First-principles data

Calculations on Si impurity replacing Hf at the 180° DW on (010) in the polar o-phase (Pca2_1) of Hf$_{0.5}$Zr$_{0.5}$O$_{2}$ (with the tetragonal pattern kept and the polar layers in register, cations ordered in planes that alternate along c, at +1% biaxial strain across the polar axis, charge 0, defect at (0, 0, 0) of the non-polar parent's cell, one defect per 53 Å² of wall, wall moving with oxygen staying in its cation tetrahedron) with PBEsol on r2SCAN+rVV10 geometries (remark: not checked against measurements; the defect partly reverses its neighbours; the wall slides freely from some places) yield an overall barrier to wall passage through the defect, lower-barrier direction of 0.969 eV and a highest overall energy barrier for domain-wall motion past the defect in the harder direction of 0.970 eV. Calculations on Al impurity replacing Hf at the 180° DW on (010) in the polar o-phase (Pca2_1) of HfO$_{2}$ (with the tetragonal pattern kept and the polar layers in register, charge -1, defect at (0, 0, 0) of the non-polar parent's cell, one defect per 53 Å² of wall, wall moving with oxygen staying in its cation tetrahedron) with PBEsol on r2SCAN+rVV10 geometries (remark: not checked against measurements; the wall slides freely from some places; uncorrected for its images' field, which can attract the wall) yield an overall barrier to wall passage through the defect, lower-barrier direction of 0.524 eV and a highest overall energy barrier for domain-wall motion past the defect in the harder direction of 0.525 eV. Calculations on Y in place of Hf at the 180° domain wall on (010) in polar orthorhombic (Pca21) HfO2 (with the tetragonal pattern kept and the polar layers in register, at -1% biaxial strain across the polar axis, charge -1, defect at (0, 0, 0) of the non-polar parent's cell, one defect per 53 Å² of wall, wall moving with oxygen staying in its cation tetrahedron) with PBEsol on r2SCAN+rVV10 geometries (remark: not checked against measurements; uncorrected for its images' field, which can attract the wall) yield an overall barrier to wall passage through the defect, lower-barrier direction of 0.406 eV and a highest overall energy barrier for domain-wall motion past the defect in the harder direction of 0.510 eV. Calculations on wurtzite GaN with Mg on an Ga site and O on an N site, paired, at the 180° domain wall on (10$\bar{1}$0) (the zigzag inversion boundary IDB*, charge 0, defect at (0.333, 0.667, 0) and (-0.333, 0.333, 0) of the non-polar parent's cell, one defect per 99 Å² of wall, wall moving held flat) with r2SCAN on r2SCAN+rVV10 geometries (remark: not checked against measurements) yield an overall barrier to wall passage through the defect, lower-barrier direction of 3.713 eV, a highest overall energy barrier for domain-wall motion past the defect in the harder direction of 3.732 eV and a domain-wall propagation barrier in the absence of the defect, at equal wall area of 3.418 eV. With HSE06 on r2SCAN+rVV10 geometries, we obtain for N impurity replacing O at the 180° DW on (010) in the polar o-phase (Pca2_1) of Hf$_{0.5}$Zr$_{0.5}$O$_{2}$ (with the tetragonal pattern kept and the polar layers in register, cations ordered in planes that alternate along c, at +1% biaxial strain across the polar axis, charge -1, defect at (0.25, 0.75, 0.25) of the non-polar parent's cell, 3-fold O site, one defect per 53 Å² of wall, wall moving with oxygen staying in its cation tetrahedron) (remark: not checked against measurements; the wall slides freely from some places; uncorrected for its images' field, which can attract the wall) an overall barrier to wall passage through the defect, lower-barrier direction of 0.378 eV and a highest overall energy barrier for domain-wall motion past the defect in the harder direction of 0.391 eV. Calculations on an interstitial O at the 180° domain wall on (010) in polar orthorhombic (Pca21) Hf0.5Zr0.5O2 (with the tetragonal pattern kept and the polar layers in register, cations ordered in planes that alternate along c, charge -2, defect at (0, 0, 0.5) of the non-polar parent's cell, one defect per 53 Å² of wall, wall moving with oxygen staying in its cation tetrahedron) with HSE06 on r2SCAN+rVV10 geometries (remark: not checked against measurements; the defect partly reverses its neighbours; the defect changes its form as the wall passes; a layer can be half reversed, so the wall's places are only nominal; the extra O can hold its layer partly reversed; the wall slides freely from some places; uncorrected for its images' field, which can attract the wall) yield an overall barrier to wall passage through the defect, lower-barrier direction of 0.478 eV and a highest overall energy barrier for domain-wall motion past the defect in the harder direction of 0.538 eV. Calculations on substitutional Y on the Hf site with a paired O vacancy at the 180° domain boundary on the (010) plane in polar Pca2₁ Hf$_{0.5}$Zr$_{0.5}$O$_{2}$ (with the tetragonal pattern kept and the polar layers in register, cations ordered in planes that alternate along c, charge +1, defect at (0, 0, 0) and (-0.25, -0.25, 0.25) of the non-polar parent's cell, 3-fold O site, one defect per 53 Å² of wall, wall moving with oxygen staying in its cation tetrahedron) with HSE06 on r2SCAN+rVV10 geometries (remark: not checked against measurements; the wall slides freely from some places; only estimated from the clean wall's barrier; uncorrected for its images' field, which can attract the wall) yield an overall barrier to wall passage through the defect, lower-barrier direction of 1.213 eV and a highest overall energy barrier for domain-wall motion past the defect in the harder direction of 1.259 eV. Calculations on Al in place of Hf paired with a vacancy of O at the head-to-tail 90° domain wall on (011) in polar orthorhombic (Pca21) Hf0.5Zr0.5O2 (a twin that exchanges b and c, by the operation (a,c,b), cations ordered in planes that alternate along a, charge +1, defect at (0, 0, 0) and (0.25, -0.25, -0.25) of the non-polar parent's cell, 3-fold O site, one defect per 75 Å² of wall, wall moving with oxygen staying in its cation tetrahedron) with PBEsol on r2SCAN+rVV10 geometries (remark: not checked against measurements; the periodic cell distorts the wall's potential step; the wall slides freely from some places; only estimated from the clean wall's barrier; uncorrected for its images' field, which can attract the wall) yield an overall barrier to wall passage through the defect, lower-barrier direction of 0.768 eV and a highest overall energy barrier for domain-wall motion past the defect in the harder direction of 0.768 eV. With r2SCAN on r2SCAN+rVV10 geometries, we obtain for two Sc atoms substituting for Al, paired, at the 180° domain wall on (11$\bar{2}$0) in wurtzite AlN (the armchair inversion boundary, charge 0, defect at (0.333, 0.667, 0) and (-0.667, -0.333, 0) of the non-polar parent's cell, one defect per 107 Å² of wall, wall moving held flat) (remark: not checked against measurements) an overall barrier to wall passage through the defect, lower-barrier direction of 2.179 eV, a highest overall energy barrier for domain-wall motion past the defect in the harder direction of 2.179 eV and a domain-wall propagation barrier in the absence of the defect, at equal wall area of 2.048 eV. Calculations on an O vacancy at the 180° domain wall on (010) in polar orthorhombic (Pca2₁) HfO$_{2}$ (with the tetragonal pattern kept and the polar layers in register, at -1% biaxial strain across the polar axis, charge +2, defect at (0.25, 0.75, 0.25) of the non-polar parent's cell, 3-fold O site, one defect per 53 Å² of wall, wall moving with oxygen staying in its cation tetrahedron) with r2SCAN on r2SCAN+rVV10 geometries (remark: not checked against measurements; the wall slides freely from some places; uncorrected for its images' field, which can attract the wall) yield an overall barrier to wall passage through the defect, lower-barrier direction of 0.806 eV and a highest overall energy barrier for domain-wall motion past the defect in the harder direction of 0.827 eV. With LDA on r2SCAN+rVV10 geometries, we obtain for Mg impurity replacing Hf at the 180° DW on (010) in the polar o-phase (Pca2_1) of Hf$_{0.5}$Zr$_{0.5}$O$_{2}$ (with the tetragonal pattern kept and the polar layers in register, cations ordered in planes that alternate along c, charge -2, defect at (0, 0, 0) of the non-polar parent's cell, one defect per 53 Å² of wall, wall moving with oxygen staying in its cation tetrahedron) (remark: not checked against measurements; the wall slides freely from some places; uncorrected for its images' field, which can attract the wall) an overall barrier to wall passage through the defect, lower-barrier direction of 0.405 eV and a highest overall energy barrier for domain-wall motion past the defect in the harder direction of 0.481 eV. Calculations on La impurity replacing Hf at the 180° DW on (110) in the polar o-phase (Pca2_1) of Hf$_{0.5}$Zr$_{0.5}$O$_{2}$ (with the tetragonal pattern reversed and the polar layers in register, cations ordered in planes that alternate along c, charge -1, defect at (0, 0, 0) of the non-polar parent's cell, one defect per 74 Å² of wall, wall moving with oxygen crossing the cation plane) with PBEsol on r2SCAN+rVV10 geometries (remark: not checked against measurements; the wall slides freely from some places; depends on the cell's width; uncorrected for its images' field, which can attract the wall) yield an overall barrier to wall passage through the defect, lower-barrier direction of 0.394 eV and a highest overall energy barrier for domain-wall motion past the defect in the harder direction of 0.448 eV.